Calculated properties

* Ba1 H2 O14 P4 Si1 (P-1, No. 2), T = 600 K: r2SCAN meta-GGA median relaxation time τ of the heat carriers in the direction of maximum thermal conductivity 0.92 ps